| Compound | Symmetry | Functional | Heat of formation [eV/atom] | measured |
|---|---|---|---|---|
| Co2Ni5Pd | P4/mmm | r2SCAN | 0.04 | - |
| HIr4Li5 | P6_3/mmc | r²SCAN+rVV10 | -0.25 | - |
| H4MnNi12Ti3 | P4/mmm | r2SCAN | -0.27 | - |
| O2Sn | I4/m | r²SCAN+rVV10 | -1.82 | O2Sn (P42/mnm): formation enthalpy -577.6 kJ/mol (298 K) |
| FeOF | P-6m2 | r²SCAN+U | -2.02 | - |
| NbO3Rb | R3m | r2SCAN | -2.70 | - |
| SrCuSF | P4/nmm | r2SCAN | -2.31 | - |
| Ga2SbTe | P-3m1 | r²SCAN+rVV10 | -0.27 | - |
| Nb2O6Pb | Pbcn | r2SCAN | -2.60 | - |
| pyroxmangite (MnO3Si) | P-1 | r²SCAN+U | -2.71 | MnO3Si (rhodonite, P-1): formation enthalpy -1320.9 kJ/mol (298.15 K) |
| O8V2W | Cmm2 | r²SCAN+rVV10 | -2.40 | - |
| Al3Li | R-3m | PBEsol | -0.03 | - |
| As6BeZn8 | P2_1 | r2SCAN | -0.19 | - |
| Al4As2CaRu | R-3m | r2SCAN | -0.73 | - |
| LaZnAlP2O | P63mc | HSE06 | -1.60 | - |
| Ti2NbC3 | P-3m1 | r2SCAN | -0.89 | - |
| DyLu3Hg4 | Im-3m | PBEsol | -0.55 | - |
| AlCoSi | Pnma | r2SCAN | -0.21 | - |
| AgAsIn2S2 | P-4m2 | r2SCAN | -0.49 | - |
| NdPrTe2 | P-3m1 | r²SCAN+rVV10 | -1.66 | - |
| AlCdSbTe | R3m | HSE06 | -0.42 | - |
| Co4Fe3GaNi8 | I4/mmm | r2SCAN | -0.11 | - |
| NaNb2RbSe4 | P6_3/mmc | r²SCAN+rVV10 | -1.18 | - |
| Bi2F4MgO2 | P2_1/c | HSE06 | -2.41 | - |